Simulation summary

Task: estimate the r2SCAN, quasi-harmonic to first order result for hexagonal WPt3 (P63/mmc).
Answer: mean linear thermal expansion at 300 K by r2SCAN 7.8 10⁻⁶/K, mean linear thermal expansion from 300 to 1000 K by r2SCAN 8.0 10⁻⁶/K, mean Grüneisen parameter at 300 K by r2SCAN 2.59 and thermal pressure coefficient at 300 K by r2SCAN 6.90 MPa/K

Q: What does r2SCAN, quasi-harmonic to first order give for LaSbSiO6 (P312)?
A: The mean linear thermal expansion at 300 K by r2SCAN is 3.8 10⁻⁶/K, the mean linear thermal expansion from 300 to 1000 K by r2SCAN is 5.0 10⁻⁶/K, the mean Grüneisen parameter at 300 K by r2SCAN is 0.77 and the thermal pressure coefficient at 300 K by r2SCAN is 1.78 MPa/K.

Q: What does r2SCAN, quasi-harmonic to first order give for orthorhombic AgZn3 (Pnma)?
A: The mean linear thermal expansion at 300 K by r2SCAN is 23.7 10⁻⁶/K, the mean Grüneisen parameter at 300 K by r2SCAN is 2.52 and the thermal pressure coefficient at 300 K by r2SCAN is 6.80 MPa/K.

Q: What does r2SCAN, quasi-harmonic to first order give for TbReCo (Cmcm)?
A: The mean linear thermal expansion at 300 K by r2SCAN is 8.3 10⁻⁶/K, the mean linear thermal expansion from 300 to 1000 K by r2SCAN is 8.6 10⁻⁶/K, the mean Grüneisen parameter at 300 K by r2SCAN is 1.49 and the thermal pressure coefficient at 300 K by r2SCAN is 3.50 MPa/K.

Q: What does r2SCAN, quasi-harmonic to first order give for cubic Si7C (P-43m)?
A: The mean linear thermal expansion at 300 K by r2SCAN is 3.3 10⁻⁶/K, the mean linear thermal expansion from 300 to 1000 K by r2SCAN is 4.6 10⁻⁶/K, the mean Grüneisen parameter at 300 K by r2SCAN is 0.60 and the thermal pressure coefficient at 300 K by r2SCAN is 1.09 MPa/K.

Q: What does r2SCAN, quasi-harmonic to first order give for orthorhombic ScSbO4 (Pnc2)?
A: The mean linear thermal expansion at 300 K by r2SCAN is 4.2 10⁻⁶/K, the mean linear thermal expansion from 300 to 1000 K by r2SCAN is 5.7 10⁻⁶/K, the mean Grüneisen parameter at 300 K by r2SCAN is 0.89 and the thermal pressure coefficient at 300 K by r2SCAN is 2.30 MPa/K.

Q: What does r2SCAN, quasi-harmonic to first order give for trigonal Li3Ag2F4 (P-3m1)?
A: The mean linear thermal expansion at 300 K by r2SCAN is 31.6 10⁻⁶/K, the mean Grüneisen parameter at 300 K by r2SCAN is 2.13 and the thermal pressure coefficient at 300 K by r2SCAN is 7.43 MPa/K.

Q: What does r2SCAN, quasi-harmonic to first order give for MnSe (P63/mmc)?
A: The mean linear thermal expansion at 300 K by r2SCAN is 16.4 10⁻⁶/K, the mean linear thermal expansion from 300 to 1000 K by r2SCAN is 16.8 10⁻⁶/K, the mean Grüneisen parameter at 300 K by r2SCAN is 1.72 and the thermal pressure coefficient at 300 K by r2SCAN is 3.45 MPa/K.